cubic perovskite barium metagermanate (Pm-3m) was studied in DFT (r2SCAN), where its solar energy absorption of an opaque layer equals 85 %, its luminous transmittance T_lum for a 10 nm thin film equals 86 % and its interband ε2 averaged over 800–2500 nm equals 1.8.

Within DFT (r2SCAN), trigonal PbMgOsO6 (P312) is found to have a solar energy absorption of an opaque layer of 63 %, a luminous transmittance T_lum for a 10 nm thin film of 50 %, an energy width ΔE of the hyperbolic window of 0.00 eV and an interband ε2 averaged over 800–2500 nm of 12.

Within r²SCAN+rVV10, hexagonal KHgSb (P63/mmc) is found to have a solar energy absorption of an opaque layer of 63 %, a luminous transmittance T_lum for a 10 nm thin film of 31 %, an energy width ΔE of the hyperbolic window of 0.00 eV and an interband ε2 averaged over 800–2500 nm of 8.3.

tetragonal titanium monosulphide (I41md) was studied in DFT (r2SCAN), where its solar energy absorption of an opaque layer equals 49 %, its luminous transmittance T_lum for a 10 nm thin film equals 31 %, its energy width ΔE of the hyperbolic window equals 0.00 eV and its interband ε2 averaged over 800–2500 nm equals 31.

ZrRh3B (Pm-3m) was studied in DFT (r2SCAN), where its solar energy absorption of an opaque layer equals 46 %, its luminous transmittance T_lum for a 10 nm thin film equals 24 % and its interband ε2 averaged over 800–2500 nm equals 27.

orthorhombic Ba2SrSnO (Imma) was studied in r²SCAN+rVV10, where its solar energy absorption of an opaque layer equals 63 %, its luminous transmittance T_lum for a 10 nm thin film equals 40 %, its energy width ΔE of the hyperbolic window equals 0.00 eV and its interband ε2 averaged over 800–2500 nm equals 9.8.

Within r²SCAN+rVV10, tetragonal CdSnSb2 (I-42d) is found to have a solar energy absorption of an opaque layer of 58 %, a luminous transmittance T_lum for a 10 nm thin film of 37 %, an energy width ΔE of the hyperbolic window of 0.00 eV and an interband ε2 averaged over 800–2500 nm of 7.6.

Within r²SCAN+rVV10, tetragonal HgGeSb2 (I-42d) is found to have a solar energy absorption of an opaque layer of 53 %, a luminous transmittance T_lum for a 10 nm thin film of 28 %, an energy width ΔE of the hyperbolic window of 0.00 eV and an interband ε2 averaged over 800–2500 nm of 19.

SrInAs (Pnma) was studied in r²SCAN+rVV10, where its solar energy absorption of an opaque layer equals 61 %, its luminous transmittance T_lum for a 10 nm thin film equals 27 %, its energy width ΔE of the hyperbolic window equals 0.00 eV and its interband ε2 averaged over 800–2500 nm equals 5.8.

hexagonal LaPdAs (P63/mmc) was studied in DFT (r2SCAN), where its solar energy absorption of an opaque layer equals 54 %, its luminous transmittance T_lum for a 10 nm thin film equals 27 %, its energy width ΔE of the hyperbolic window equals 0.00 eV and its interband ε2 averaged over 800–2500 nm equals 5.2.

TlCuSn2S4 (Cmcm) was studied in DFT (r2SCAN), where its solar energy absorption of an opaque layer equals 61 %, its luminous transmittance T_lum for a 10 nm thin film equals 59 %, its energy width ΔE of the hyperbolic window equals 0.00 eV and its interband ε2 averaged over 800–2500 nm equals 21.

orthorhombic Y2RhP (Amm2) was studied in DFT (r2SCAN), where its solar energy absorption of an opaque layer equals 50 %, its luminous transmittance T_lum for a 10 nm thin film equals 27 %, its energy width ΔE of the hyperbolic window equals 0.00 eV and its interband ε2 averaged over 800–2500 nm equals 29.

monoclinic ScPdP (P21/m) was studied in DFT (r2SCAN), where its solar energy absorption of an opaque layer equals 54 %, its luminous transmittance T_lum for a 10 nm thin film equals 21 %, its energy width ΔE of the hyperbolic window equals 0.00 eV and its interband ε2 averaged over 800–2500 nm equals 15.

Within r²SCAN+rVV10, rhombohedral MgSn3Se4 (R-3m) is found to have a solar energy absorption of an opaque layer of 49 %, a luminous transmittance T_lum for a 10 nm thin film of 12 %, an energy width ΔE of the hyperbolic window of 0.00 eV and an interband ε2 averaged over 800–2500 nm of 3.9.

Within DFT (r2SCAN), tetragonal Hf2TiInB (P4/mmm) is found to have a solar energy absorption of an opaque layer of 52 %, a luminous transmittance T_lum for a 10 nm thin film of 19 %, an energy width ΔE of the hyperbolic window of 0.00 eV and an interband ε2 averaged over 800–2500 nm of 17.

orthorhombic ScAgSi (Pnma) was studied in DFT (r2SCAN), where its solar energy absorption of an opaque layer equals 47 %, its luminous transmittance T_lum for a 10 nm thin film equals 21 %, its energy width ΔE of the hyperbolic window equals 0.00 eV and its interband ε2 averaged over 800–2500 nm equals 23.

Within DFT (r2SCAN), monoclinic RhBiSb (P21/c) is found to have a solar energy absorption of an opaque layer of 45 %, a luminous transmittance T_lum for a 10 nm thin film of 14 %, an energy width ΔE of the hyperbolic window of 0.00 eV and an interband ε2 averaged over 800–2500 nm of 27.

Within r²SCAN+rVV10, monoclinic Ba3Mg2Bi2Sb2 (C2/m) is found to have a solar energy absorption of an opaque layer of 64 %, a luminous transmittance T_lum for a 10 nm thin film of 36 %, an energy width ΔE of the hyperbolic window of 0.00 eV and an interband ε2 averaged over 800–2500 nm of 1.4.

Within r²SCAN+rVV10, monoclinic Au2P2S6 (C2/m) is found to have a solar energy absorption of an opaque layer of 69 %, a luminous transmittance T_lum for a 10 nm thin film of 70 %, an energy width ΔE of the hyperbolic window of 0.72 eV and an interband ε2 averaged over 800–2500 nm of 11.

Within r²SCAN+rVV10, tetragonal CsCdBi (P4/nmm) is found to have a solar energy absorption of an opaque layer of 62 %, a luminous transmittance T_lum for a 10 nm thin film of 25 %, an energy width ΔE of the hyperbolic window of 0.12 eV and an interband ε2 averaged over 800–2500 nm of 3.0.

Within DFT (r2SCAN), monoclinic ZrTi2Pd4P4 (Pm) is found to have a solar energy absorption of an opaque layer of 47 %, a luminous transmittance T_lum for a 10 nm thin film of 23 %, an energy width ΔE of the hyperbolic window of 0.00 eV and an interband ε2 averaged over 800–2500 nm of 30.

orthorhombic AgPtAuO4 (Imma) was studied in DFT (r2SCAN), where its solar energy absorption of an opaque layer equals 71 %, its luminous transmittance T_lum for a 10 nm thin film equals 61 %, its energy width ΔE of the hyperbolic window equals 0.00 eV and its interband ε2 averaged over 800–2500 nm equals 5.6.

tetragonal ZrCr2Al4 (I4/mmm) was studied in DFT (r2SCAN), where its solar energy absorption of an opaque layer equals 48 %, its luminous transmittance T_lum for a 10 nm thin film equals 25 %, its energy width ΔE of the hyperbolic window equals 0.00 eV and its interband ε2 averaged over 800–2500 nm equals 33.

cubic ZrRuIrIn (F-43m) was studied in DFT (r2SCAN), where its solar energy absorption of an opaque layer equals 47 %, its luminous transmittance T_lum for a 10 nm thin film equals 26 % and its interband ε2 averaged over 800–2500 nm equals 25.

Ir3Sn7 (Im-3m) was studied in DFT (r2SCAN), where its solar energy absorption of an opaque layer equals 47 %, its luminous transmittance T_lum for a 10 nm thin film equals 16 % and its interband ε2 averaged over 800–2500 nm equals 21.

Within DFT (r2SCAN), WC-type hafnium monosulfide is found to have a solar energy absorption of an opaque layer of 53 %, a luminous transmittance T_lum for a 10 nm thin film of 23 %, an energy width ΔE of the hyperbolic window of 0.00 eV and an interband ε2 averaged over 800–2500 nm of 14.

Within r²SCAN+rVV10, orthorhombic Sr2AuAs (Amm2) is found to have a solar energy absorption of an opaque layer of 63 %, a luminous transmittance T_lum for a 10 nm thin film of 32 %, an energy width ΔE of the hyperbolic window of 0.00 eV and an interband ε2 averaged over 800–2500 nm of 6.9.

trigonal PuCm2O6 (P-3m1) was studied in r²SCAN+U, where its solar energy absorption of an opaque layer equals 77 %, its luminous transmittance T_lum for a 10 nm thin film equals 66 %, its energy width ΔE of the hyperbolic window equals 0.02 eV and its interband ε2 averaged over 800–2500 nm equals 3.1.

Within DFT (r2SCAN), cubic AgAuTe (F-43m) is found to have a solar energy absorption of an opaque layer of 59 %, a luminous transmittance T_lum for a 10 nm thin film of 40 % and an interband ε2 averaged over 800–2500 nm of 20.

tetragonal Tl2CuAuSe4 (I-4) was studied in r²SCAN+rVV10, where its solar energy absorption of an opaque layer equals 63 %, its luminous transmittance T_lum for a 10 nm thin film equals 52 %, its energy width ΔE of the hyperbolic window equals 0.00 eV and its interband ε2 averaged over 800–2500 nm equals 15.

Within DFT (r2SCAN), cubic ErPtBi (F-43m) is found to have a solar energy absorption of an opaque layer of 54 %, a luminous transmittance T_lum for a 10 nm thin film of 21 % and an interband ε2 averaged over 800–2500 nm of 11.

hexagonal YPdAs (P-62m) was studied in DFT (r2SCAN), where its solar energy absorption of an opaque layer equals 56 %, its luminous transmittance T_lum for a 10 nm thin film equals 29 %, its energy width ΔE of the hyperbolic window equals 0.12 eV and its interband ε2 averaged over 800–2500 nm equals 10.